First-principles data

crystal & symmetry & case & method & remark & result \\
\hline
Zr₅Ga₆ & Cmmm, orthorhombic & - & r2SCAN meta-GGA & - & V/N 18.9 Å³ per atom \\
Nb₃AsS₆ & P2₁/m, monoclinic & - & rev-vdW-DF2 & - & V/N 18.2 Å³ per atom \\
BiSe2 & C2/m & -2.4% uniaxial strain along [010] & rev-vdW-DF2 & - & directional harmonic mean hole mass ⟨1/m_h*⟩⁻¹ 0.220 m₀; strain energy 2.852 meV per atom; uniaxial stress (tension positive) -1.363 GPa \\
Au₂CdGeS₄ & Pmn2₁, orthorhombic & +0.8% isotropic strain within the (100) plane & GGA-PBEsol & doubtful & directional harmonic mean hole mass ⟨1/m_h*⟩⁻¹ 0.728 m₀ \\
TaSn₂PtS₈ & P2/m, monoclinic & (001)-plane biaxial strain: +1%, cell clamped out of plane & DFT-LDA & doubtful: the average over energy may be far from the value at the Fermi level itself, and can even change the other way & electronic DOS in a window of about ±0.4 eV centered on the Fermi energy 0.237 states/eV per atom \\
ordered Mo₀.₇₅W₀.₂₅Te₂ & Imm2, orthorhombic & +0.75% isotropic strain within the (010) plane & r2SCAN+rVV10 & - & largest Te–ligand distance in the first coordination shell 2.732 angstrom; relative change in the (010) interplanar spacing -0.399 % \\
Pd₂VMo₂Se₁₀ & P-3m1, trigonal & - & PET-OMat-S (machine-learned potential) & doubtful: it includes the strain energy of another functional's geometry & ΔH_f -0.35 eV/atom \\
Ta₃Pb₃C₄Ge₂ & Pmm2, orthorhombic & - & GGA-PBEsol & - & V/N 19.5 Å³ per atom \\